Calculated properties

When D019 WIr3 (P6_3/mmc) is calculated with N12, the density of states within about 0.4 eV of the Fermi energy is 0.592 states/eV per atom. When a Ga-on-Ge substitution (next to 3 Hf and 6 Rh) in Ge1 Hf1 Rh1 (P31m) (1 in 9) is calculated with OFR2, the density of states within about 0.4 eV of the Fermi energy is 0.571 states/eV per atom. We ran hybrid DFT (HSE06) on a Co-on-Ni substitution (site 3 of 4) in Ca1 Ni8 Y3 (Cm) (1 in 24) and found that its density of states within about 0.4 eV of the Fermi energy is 0.415 states/eV per atom, its degree of spin polarisation around E_F is -12.65 %, its total spin moment m_s of the cell is 6.101 μB and its maximum local spin moment is 1.923 μB. We ran optPBE-vdW on neutral Pd on the Se site (next to 4 Ni) in Ni5 Pd1 Se8 (I-4m2) (28-atom cell) and found that its density of states within about 0.4 eV of the Fermi energy is 0.572 states/eV per atom. When a neutral Nb vacancy (14-fold site) in Ti4Nb3Pd (Pmmm) (32-atom cell) is calculated with r2SCAN+SOC, the density of states within about 0.4 eV of the Fermi energy is 1.346 states/eV per atom. When Cu8AgPd5In6Sn4 (Pm) is calculated with DFT (r2SCAN), the density of states within about 0.4 eV of the Fermi energy is 0.358 states/eV per atom. When a Sb-on-Si substitution in Mg1 Pt1 Si1 (Pnma) (1 in 16) is calculated with hybrid DFT (HSE06), the density of states within about 0.4 eV of the Fermi energy is 0.231 states/eV per atom. We ran HSEsol on a Mn-on-vanadium substitution (site 2 of 7) in Co1 V15 (Cmmm) (6.67% Mn) and found that its density of states within about 0.4 eV of the Fermi energy is 0.838 states/eV per atom. We ran BEEF-vdW on a K-on-Ba substitution (next to 2 Ag and 10 Ga) in Ag1 Ba2 Ga3 (Fmmm) (1 in 8) and found that its density of states within about 0.4 eV of the Fermi energy is 0.700 states/eV per atom. When Al substituting for Zr in AlB2-type ZrB2 (P6/mmm) (1 in 8) is calculated with PBEsol+U, the density of states within about 0.4 eV of the Fermi energy is 0.103 states/eV per atom. When Al1 Fe4 Si3 (P4/mmm) is calculated with HISS, the density of states within about 0.4 eV of the Fermi energy is 0.141 states/eV per atom. We ran rev-vdW-DF2 on Ti5Nb2Au (I4/mmm) and found that its density of states within about 0.4 eV of the Fermi energy is 1.526 states/eV per atom. We ran DFT (r2SCAN) on a Ga-on-Si substitution in Co7 Si2 Y3 (C2/m) (1 in 6) and found that its density of states within about 0.4 eV of the Fermi energy is 0.717 states/eV per atom, its degree of spin polarisation around E_F is -33.48 %, its total spin moment m_s of the cell is 20.41 μB and its maximum local spin moment is 1.832 μB. We ran DFT-PBEsol on B1 Co2 Hf1 Ru1 (P2/m) and found that its density of states within about 0.4 eV of the Fermi energy is 0.507 states/eV per atom, its degree of spin polarisation around E_F is -24.10 % and its maximum local spin moment is 0.492 μB. We ran DFT-PBEsol on neutral interstitial Nb in Ca1 Nb3 O8 (Cm) (36-atom cell) and found that its density of states within about 0.4 eV of the Fermi energy is 0.382 states/eV per atom. When NiCuGa4 (Fmmm) is calculated with DFT (LDA), the density of states within about 0.4 eV of the Fermi energy is 0.426 states/eV per atom. We ran DFT (r2SCAN) on a Hf-on-vanadium substitution in C15 TaV2 (1 in 16) and found that its density of states within about 0.4 eV of the Fermi energy is 1.240 states/eV per atom. When Au4 Ba3 La1 (P4/mmm) is calculated with DFT (r2SCAN), the density of states within about 0.4 eV of the Fermi energy is 0.735 states/eV per atom. We ran r2SCAN+rVV10 on Cu2 Nb1 (P6/mmm) (remark: doubtful) and found that its density of states within about 0.4 eV of the Fermi energy is 0.293 states/eV per atom. We ran DFT (r2SCAN) on a neutral Ca monovacancy in Ca2 Cu3 Ga1 (P6_3/mmc) (36-atom cell) and found that its density of states within about 0.4 eV of the Fermi energy is 0.440 states/eV per atom. When a Fe-on-Ru substitution (site 3 of 6) in Al5 Cu2 Ni1 Ru6 (P4mm) (8.33% Fe) is calculated with DFT (r2SCAN) (remark: doubtful: the cells may be in different spin or electronic states, so their differences needn't come from the stated change), the density of states within about 0.4 eV of the Fermi energy is 0.692 states/eV per atom and the total spin moment m_s of the cell is 9.578 μB. We ran DFT-PBEsol on P substituting for N in Ca3MgN (Pm-3m) (1 in 7) and found that its density of states within about 0.4 eV of the Fermi energy is 0.693 states/eV per atom. When a Sb-on-Ta substitution in C5 Nb1 Si3 Ta1 (P3m1) (1 in 4) is calculated with HISS, the density of states within about 0.4 eV of the Fermi energy is 0.152 states/eV per atom. We ran MGGAC on Hf4 S1 Se4 Te3 (P1) and found that its density of states within about 0.4 eV of the Fermi energy is 0.145 states/eV per atom.